HSE06 ΔSCF on r²SCAN+rVV10 geometries predicts that a surface Hf atom (bonded to 4 O, and to O and C of the adsorbate; 0.7 Å below the adsorbate-free surface's top heavy atom) beside reacted AlMe2(OiPr) (split into C4H10AlO (on Hf and O) and CH3 (on Hf)) on bare m-HfO₂(001) surface (adsorbed at an areal density of 0.95/nm²) (remark: its lab check passed, but had no case like this; the surface is metastable, as it has a lower form; its calibration, in a metal, may not carry over; other products may be lower; less sure for a transition metal in a compound) has a binding energy E_b of the hafnium 4f7/2 level with respect to the vacuum level of the surface without adsorbates (calibrated to one measured line) of 22.15 eV.